Calculated properties

According to HSE06, a Si dangling bond back-bonded to three C atoms near the SiO₂/4H-SiC(112̄0) interface (0.8 Å into the 4H-SiC from interface 2, total charge -1, reaction: Si-H → H in one of that atom's back bonds) (remark: one path at one site in one model; this method missed its lab check) has an energy of the transition state relative to the neutral passivated site alone and an electron at the conduction edge of 4H-SiC of 3.70 eV and an energy of the final state relative to the neutral passivated site alone and an electron at the conduction edge of 4H-SiC of 3.47 eV.